DFT results

SevenNet-l3i5 (machine-learned potential) gives Br_Te in orthorhombic CdZn2S2Te (space group Imm2) (substitution level 1/5) a substitution energy of -0.70 eV.
r²SCAN predicts that the (0 1 0) face of monoclinic Zr2Ta3Ge4 (space group P21/c) (6.9-Å-thick slab) has a mean distance to the nearest neighbour of 2.630 Å, a distance between the film's outermost nuclei of 5.636 Å and a shortest distance between two atoms of 2.528 Å.
r²SCAN predicts that monoclinic Co4NiPtAl6 (space group C2/m) has a net magnetic moment of 0.23 μB/atom.
HSE gives the (1 0 1) face of tetragonal La5Ga4Al (space group P4/mmm) (14.6-Å-thick slab) a work function of 3.21 eV.
HSE gives the (11-20) surface of Ni2CuAl2 (space group R3m) (6.7 Å film) a calculated band gap of 0.00 eV.
r²SCAN gives the (1 0 0) face of orthorhombic Ga2BN2P (space group Imm2) (6.4-Å-thick slab) an electron affinity of 3.51 eV.
PET-OMAD-S (machine-learned potential) predicts that the (0 0 1) face of orthorhombic VW2Si6 (space group C222) (12.9-Å-thick slab) has a surface energy of 2.04 J/m2.
r2SCAN+rVV10 gives tetragonal Rh2ZnIn5 (space group P42/m) a formation energy of -0.38 eV/atom.
r²SCAN gives the (10-10) surface of Sc3PdAl3Si2 (space group P-62m) (5.7 Å film) a work function of 3.54 eV.
GGA-PBEsol gives rhombohedral W7Ni6 (space group R-3m) an elastic constant C33 of 479.9 GPa, an elastic constant C44 of 100.4 GPa, a Poisson's ratio (Hill average) of 0.366, a longitudinal speed of sound in a polycrystal of 5.101 km/s, a transverse speed of sound in a polycrystal of 2.342 km/s and an elastic Debye temperature of 333.8 K.
DSH gives F_O (next to 3 Bi) in triclinic MgBi4O8 (space group P-1) (substitution level 1/16) a calculated gap between filled and empty levels of 1.404 eV, a net spin moment of the cell of 1 μB and a largest spin moment on one atom of 0.257 μB.
SevenNet-0 (machine-learned potential) predicts that Ni_Au in monoclinic TiAu4 (space group C2/m) (substitution level 1/24) has a substitution energy of 0.09 eV.